Calculated properties

Compound, System, Method, Remark, Projectile nearest-neighbour distance after 1.2 fs [Å], Projectile nearest-neighbour distance after 9.9 fs [Å], Projectile nearest-neighbour distance after 18.8 fs [Å], Projectile nearest-neighbour distance after 32.9 fs [Å], Projectile nearest-neighbour distance after 48.7 fs [Å], Projectile nearest-neighbour distance after 66.1 fs [Å]
Si(100)-2×1 fully covered by F-Si-Si-F dimers, "one impact of a neutral 5 eV F atom, perpendicular incidence, target point 0.1 Å from the highest Si, line 0.59 Å from F lying 1.5 Å above the top and 0.10 Å from Si lying at the top, substrate at 0 K, depth zero at the host's highest atom and negative above it", r²SCAN molecular dynamics, "one trajectory, not a mean", 2.83, 2.22, 1.66, 1.81, 2.24, 2.00